Pb₃S₂Br₂ (C2/m) was studied in r2SCAN, where its E_form equals -0.89 eV per atom. Within HSE06, Mg3La4Sn (R-3m) (remark: doubtful: it includes the strain energy of another functional's geometry) is found to have an E_form of -0.38 eV per atom.